First-principles data

Task: estimate the DFT (PBEsol) result for tetragonal ordered In<sub>0.25</sub>Ga<sub>0.25</sub>Al<sub>0.5</sub>N in P-42m, #111 (+4.5% [110]/[001] shear strain).
Answer: electron effective mass m* 0.20 m_0